First-principles data

r2SCAN on r2SCAN+rVV10 geometries run on (101) surface of α-cristobalite SiO2 with Si-CH3 groups at a coverage of 4.9 nm⁻², C atom (in CO2; bonded to 2 O, and to C of the surface) of reacted CO2 (turned into C2H3O2 (with CH3 from the slab, on Si)), areal coverage of 0.61 per square nanometer (remark: other products may be lower) finished: ground-state QTAIM charge of C = 1.58 e
r2SCAN on r2SCAN+rVV10 geometries run on 0.25 ML O(hcp)/Ru(0001)-(2×2), C atom (bonded to 3 H and C) of intact adsorbed BuOH, areal coverage of 0.99 per square nanometer (remark: the hole is probably overscreened in this small cell) finished: Bader charge of C with the core hole (hole charge included) = -1.10 e, increase in the adsorbate's Bader electron population with the core hole (an overestimate of the charge transfer) = 0.23
r2SCAN on r2SCAN+rVV10 geometries run on hydroxylated α-Al2O3(0001) surface with 15.3 bridging OH groups per nm², C atom (in C9H21O3Ti; bonded to 3 H and C; one of 6 alike) of the adsorbed product of the step O-H* + Ti(OiPr)4 → O-Ti(OiPr)3* + iPrOH, areal coverage of 0.73 per square nanometer (remark: the product may have lower forms) finished: ground-state QTAIM charge of C = 0.01 e, Bader charge of C with the core hole (hole charge included) = -1.11 e, increase in the adsorbate's Bader electron population with the core hole (an overestimate of the charge transfer) = 0.11, full span of initial-state C 1s XPS shifts within the set of like atoms (highest − lowest) = 0.21 eV
r2SCAN on r2SCAN+rVV10 geometries run on p(2×2)-O/Ir(111) (0.25 ML, fcc hollow), C atom (in C4H10AlO; bonded to H, O and 2 C) of reacted AlMe2(OiPr) (split into C4H10AlO (on Ir and O) and CH3 (on O)), areal coverage of 0.98 per square nanometer (remark: other products may be lower) finished: ground-state QTAIM charge of C = 0.52 e, Bader charge of C with the core hole (hole charge included) = -0.57 e, increase in the adsorbate's Bader electron population with the core hole (an overestimate of the charge transfer) = 0.43
r2SCAN on r2SCAN+rVV10 geometries run on Si(110) with a full monolayer of H, one bound to each top Si atom, C atom (in C5H9O2; bonded to H and 2 C) of reacted acetylacetone (enol) (turned into C5H9O2 (with H from the slab, on Si)), areal coverage of 0.80 per square nanometer (remark: other products may be lower) finished: ground-state QTAIM charge of C = 0.12 e, Bader charge of C with the core hole (hole charge included) = -1.22 e, increase in the adsorbate's Bader electron population with the core hole (an overestimate of the charge transfer) = 0.12
r2SCAN on r2SCAN+rVV10 geometries run on a-HfO2 functionalized with OH at 6.7 groups/nm², C atom (bonded to 3 H and C) of intact adsorbed EtI, areal coverage of 0.84 per square nanometer (remark: one small patch, and a learned potential made the glass) finished: ground-state QTAIM charge of C = 0.04 e, Bader charge of C with the core hole (hole charge included) = -1.09 e, increase in the adsorbate's Bader electron population with the core hole (an overestimate of the charge transfer) = 0.08
r2SCAN run on Mo (molybdenum) in Im-3m, no. 229, bound vacancy–carbon pair, C coordinated by 5 Mo finished: Bader charge on C = -1.30 e, V_Bader(C) = 10.7 Å3
r2SCAN on r2SCAN+rVV10 geometries run on adsorbate-free W (110) facet, C atom (in C5O5W; bonded to O and W; one of 3 alike) of reacted W(CO)6 (split into C5O5W (on W) and CO (on W)), areal coverage of 0.88 per square nanometer (remark: other products may be lower) finished: ground-state QTAIM charge of C = 0.90 e, Bader charge of C with the core hole (hole charge included) = 0.27 e, increase in the adsorbate's Bader electron population with the core hole (an overestimate of the charge transfer) = 0.94, full span of initial-state C 1s XPS shifts within the set of like atoms (highest − lowest) = 0.11 eV